Within r2SCAN+rVV10, Cu(111)/Sr(0001) is found to have an interface separation energy of 2.05 J/m2, a shortest distance across the interface of 2.77 Å and a work function of Cu minus that of Sr of 2.24 eV.
Within r2SCAN+rVV10, CaZnF4(101)/Ca3PN(110) is found to have an interface separation energy of 1.60 J/m2, a shortest distance across the interface of 2.16 Å and an interface dipole potential of 0.740 eV.
c-BN(100)/Zn3P2(001) was studied in r2SCAN+rVV10, where its interface separation energy equals 2.01 J/m2, its shortest distance across the interface equals 1.82 Å and its interface dipole potential equals 2.85 eV.
Li2S(110)/AlP(110) was studied in r2SCAN+rVV10, where its interface separation energy equals 1.56 J/m2, its shortest distance across the interface equals 2.38 Å and its interface dipole potential equals -1.69 eV.
Within r2SCAN+rVV10, P-3m1 Pr2O3(0001) on P41212 TeO2(110) is found to have an interface separation energy of 0.590 J/m2, a shortest distance across the interface of 2.26 Å and an interface dipole potential of 0.176 eV.
P63/mmc Ti2GaN(0001) on Pnnm OsAs2(001), fit 2 was studied in r2SCAN+rVV10 (remark: this method failed a lab check: work of separation), where its interface separation energy equals 4.76 J/m2.
Co2Si(100)/cubic C(100) was studied in r2SCAN+rVV10 (remark: this method failed a lab check: work of separation), where its interface separation energy equals 4.68 J/m2.
GdNbO4(22-1)/Sb2Te3(0001), coincidence cell 2 was studied in r2SCAN+rVV10, where its interface separation energy equals 0.385 J/m2, its shortest distance across the interface equals 2.83 Å and its interface dipole potential equals 0.284 eV.
Re(0001)/BaMg2Sb2(0001) was studied in r2SCAN+rVV10 (remark: this method failed a lab check: work of separation), where its interface separation energy equals 2.13 J/m2.
Ag(100)/Ba3P14(011) was studied in r2SCAN+rVV10 (remark: this method failed a lab check: work of separation), where its interface separation energy equals 0.505 J/m2.
P2/c InNbO4(010) on C2/c Nb2O5(111) was studied in r2SCAN+rVV10, where its interface separation energy equals 0.922 J/m2, its shortest distance across the interface equals 2.11 Å and its interface dipole potential equals -0.181 eV.
Within r2SCAN+rVV10, CaI2(0001)/GaAs(111)A, coincidence cell 3 is found to have an interface separation energy of 0.208 J/m2, a shortest distance across the interface of 3.55 Å and an interface dipole potential of -0.260 eV.
P63/mcm Zr5Al3C(0001) on P63/mmc Ru(0001) was studied in r2SCAN+rVV10, where its interface separation energy equals 4.64 J/m2, its shortest distance across the interface equals 2.43 Å and its work function of Zr5Al3C minus that of Ru equals -0.925 eV.
RbHoS2(0001)/CdBr2(0001) was studied in r2SCAN+rVV10, where its interface separation energy equals 0.220 J/m2, its shortest distance across the interface equals 3.65 Å and its interface dipole potential equals -2.21 eV.
Within r2SCAN+rVV10, P-3m1 CaCd2P2(0001) on P-3m1 MgO2H2(0001) is found to have an interface separation energy of 0.496 J/m2, a shortest distance across the interface of 2.39 Å and an interface dipole potential of 1.94 eV.
Ba2PCl(0001)/CuAlS2(103) was studied in r2SCAN+rVV10, where its interface separation energy equals 0.889 J/m2, its shortest distance across the interface equals 2.20 Å and its interface dipole potential equals -1.25 eV.
P-3m1 La2O2Se(01-11) on Fm-3m Xe(100) was studied in r2SCAN+rVV10, where its interface separation energy equals 0.175 J/m2, its shortest distance across the interface equals 3.55 Å and its interface dipole potential equals 0.434 eV.
tetragonal HfO2(100)/tetragonal ZrO2(100), coincidence cell 3 was studied in r2SCAN+rVV10, where its interface separation energy equals 3.61 J/m2, its shortest distance across the interface equals 2.06 Å and its interface dipole potential equals 0.240 eV.
R3c ZnSnO3(11-20) on I-42d CuInS2(110) was studied in r2SCAN+rVV10, where its interface separation energy equals 1.11 J/m2, its shortest distance across the interface equals 2.00 Å and its interface dipole potential equals 0.678 eV.
Pnma Co2Si(101) on I41/amd Mg2NF(101) was studied in r2SCAN+rVV10 (remark: this method failed a lab check: work of separation), where its interface separation energy equals 1.48 J/m2.
TiAl3(101)/B(11-20) was studied in r2SCAN+rVV10 (remark: this method failed a lab check: work of separation), where its interface separation energy equals 3.44 J/m2.
the Au(001)/lithium niobate-type LiTaO3(10−10) interface was studied in r2SCAN+rVV10 (remark: this method failed a lab check: a work of adhesion's change between two substrates), where its work of interfacial separation per unit area equals 0.640 J/m2, its min(W_sep, 2γ_metal) equals 0.638 J/m2 and its contact angle equals 123 degrees.
Ti3Al(0001)/LaOF(100), coincidence cell 2 was studied in r2SCAN+rVV10 (remark: this method failed a lab check: work of separation), where its interface separation energy equals 1.50 J/m2.
Within r2SCAN+rVV10, P63mc GaN(10-10) on Pmn21 AgCd2GaS4(110) is found to have an interface separation energy of 0.874 J/m2, a shortest distance across the interface of 2.25 Å and an interface dipole potential of -0.644 eV.